1. Ba2CuS3 (P-6): GGA-PBEsol (remark: doubtful: the average over energy may be far from the value at the Fermi level itself, and can even change the other way) density of states within about 0.2 eV of the Fermi level 0.928 states/eV per atom, spin polarisation near the Fermi level -10.01 %